With PBE, we obtain for BaCd2P2 (P-3m1) (-0.5% biaxial strain in the (11-20) plane) a lowest zone-center optical phonon frequency (negative if imaginary) of 67.83 cm-1.